{"formula": "an extra Y atom in hydrogenated amorphous carbon (a-C:H) with 36% H", "case": "charge +1, Fermi level at mid-gap, mean over cells' lowest sites", "xc": "DD-PBE0 on r²SCAN geometries", "remark": "not checked against measurements; the glass is a bond-switching model; an electronic state is unsure; the glass settled further in some cells", "solution energy (against a free Y atom) [eV]": -3.99}
{"formula": "IrSi", "sg": "Pnma, No. 62", "case": "substitutional vanadium impurity at the Ir site", "xc": "RPBE on r²SCAN geometries", "remark": "not checked against measurements", "solution energy (against bulk V and bulk Ir) [eV]": 0.66}
{"formula": "TaC", "sg": "Fm-3m", "case": "P trapped at a vacancy of Ta, P next to 3 C, including the vacancy's formation, P taken from P2 gas, removed Ta referred to the pure element", "xc": "PBEsol on rescaled r²SCAN geometries", "remark": "not checked against measurements", "solution energy (without zero-point energy) [eV]": 3.27, "solution energy (with zero-point energy from r2SCAN) [eV]": 3.30}
{"formula": "ZrSi₂", "sg": "Cmcm, No. 63", "case": "Ti_Si, energetically preferred site among the inequivalent ones", "xc": "DFT (r2SCAN)", "remark": "not checked against measurements", "solution energy (against bulk Ti and bulk Si) [eV]": 0.52}
{"formula": "PtAl₂", "sg": "Fm-3m, No. 225", "case": "K_Pt, chemical potentials bounded by the elemental phases or spontaneous vacancy formation, competing compounds not considered", "xc": "optB86b-vdW on r²SCAN geometries", "remark": "not checked against measurements", "solution energy (Pt-rich, K from bulk K) [eV]": 5.51, "solution energy (Al-rich, K from bulk K) [eV]": 2.85}
{"formula": "TiAlN2", "sg": "I41/amd", "case": "C trapped at a vacancy of Al, C next to 1 N, host N displaced off the lattice sites, including the vacancy's formation, C taken from diamond, removed Al referred to the pure element", "xc": "DFT (r2SCAN)", "remark": "not checked against measurements; a site further from the vacancy may bind it more", "solution energy (without zero-point energy) [eV]": 5.70}
{"formula": "Nb₂N", "sg": "P-31m, No. 162", "case": "Crᵢ", "xc": "PBEsol on r²SCAN geometries", "remark": "not checked against measurements; it pushes an atom of N off its site", "solution energy (against bulk Cr) [eV]": 5.35}
{"formula": "extra Rh atom in phosphosilicate glass with one P to eight Si", "case": "q = -1, midgap Fermi level, mean over the most stable site in each supercell", "xc": "HSE06 on r²SCAN geometries", "remark": "not checked against measurements; the glass is a bond-switching model", "solution energy (against a free Rh atom) [eV]": -0.28}